Simulation summary

When the GaBSb2 (11-20) surface (R3m, #160) (t_film = 6.1 Å) is calculated with GGA-PBEsol, the ionization energy is 3.98 eV.
We ran r²SCAN+D3(BJ) on a sheet of SnSSe (Cm, #8) (1L) (remark: doubtful) and found that its ionization energy is 6.46 eV.
We ran LDA on the (100) surface of ScIn2N3 (Cmc21) (5.3 Å film) and found that its ionization energy is 5.45 eV.
When a (11-20) film of AlBN2 (~9 Å slab cut parallel to {110} of the cubic parent structure, with P occupying the outermost N sites) is calculated with HSE06@PBE, the ionization energy is 6.14 eV.
We ran revPBE on the (010) surface of LuTaO4 (Pc) (10.1 Å film) and found that its ionization energy is 7.05 eV.
When the (10-10) surface of wurtzite CdTe (P63mc) (16.2 Å film) is calculated with HSE06@PBE, the ionization energy is 5.72 eV. In experiments on CdTe (F-43m), the ionisation energy is 5.78 eV.
We ran GGA-PBEsol on the β-SnTe (001) surface (t_film = 9.4 Å) and found that its ionization energy is 4.12 eV.
When the (11-20) surface of Pb3Sn2S4Se (R3m) (4.2 Å film) is calculated with WC, the ionization energy is 4.59 eV.
We ran PW91 on the ZnSiN2 (11-20) surface (P3m1, #156) (t_film = 6.1 Å) and found that its ionization energy is 5.38 eV.
When the wurtzite SnC (11-20) surface (H-terminated 5.3 Å slab) is calculated with HSE06@PBE, the ionization energy is 5.52 eV.
When the (101) surface of defect stannite ZnIn2Se4 (I-42m) (5.1 Å film) is calculated with r²SCAN, the ionization energy is 6.50 eV.
When the (100) surface of GaAl2As3 (Imm2) (10.2 Å film) is calculated with PBE+D3(BJ), the ionization energy is 5.19 eV.